oxygen at the Σ5 (210)[001] symmetric tilt grain boundary in fcc silver, most stable interstitial site, one solute atom per 0.75 nm²
functional: r2SCAN meta-GGA
remark: this method missed its lab check
segregation energy from an interstitial site in bulk Ag (negative if bound): -0.57 eV